Calculations on thermal ALD of Ni on Ni(111) from NiCp2, then O2, then CH3OH (doses: 10 Pa for 2 s then 100 Pa for 10 s then 100 Pa for 10 s, with 5 s purges) with a mean-field microkinetic model on r2SCAN+rVV10//rev-vdW-DF2 (worse than guessing on published processes) (remark: this model missed its lab check; the model has no sink for the precursor's carbon, so any that stays limits growth; no sign that the precursor is stable; saturation is unsure, as dense layers rebuild the surface) yield an ALD window upper limit (scan range 50–400 °C) of 400 °C.